{"formula": "FeCoGa2", "sg": "P4/mmm", "case": "in the FePtGa2 lattice", "xc": "DFT-PBE", "remark": "doubtful", "net magnetic moment μ [μ_B/atom]": 0.15}
{"formula": "double perovskite La2CrFeO6", "sg": "R-3", "case": "-3% uniaxial strain along [1-100]", "xc": "DFT-PBEsol", "net magnetic moment μ [μ_B/atom]": 0.20}
{"formula": "BaVS3", "sg": "P6_3/mmc", "case": "in the BaZrS3 lattice", "xc": "DFT (r2SCAN)", "net magnetic moment μ [μ_B/atom]": 0.20}
{"formula": "Na4RuIrO6", "sg": "C2", "case": "under 4 GPa", "xc": "vdW-DF-cx", "net magnetic moment μ [μ_B/atom]": 0.25}